Calculated properties

Crystal	Space group	Case	Functional	Remark	Result
AlAs (aluminum arsenide)	F-43m	under equibiaxial tensile strain in the (110) plane, relaxed along the normal	RPBE	not checked against measurements	biaxial σ_ideal (true stress, first peak) 11.5 GPa; in-plane equibiaxial strain ΔL/L0 at the stress peak 16 %
CoAl	Pm-3m	in biaxial tension in (100), equal strains in the plane, free along its normal	r2SCAN	not checked against measurements; run without spin, though a magnetic state lies lower at the highest stress; in r2SCAN an instability sets in before the peak	biaxial σ_ideal (true stress, first peak) 35.8 GPa; in-plane equibiaxial strain ΔL/L0 at the stress peak 20 %; ideal strength normalized by the biaxial modulus 0.094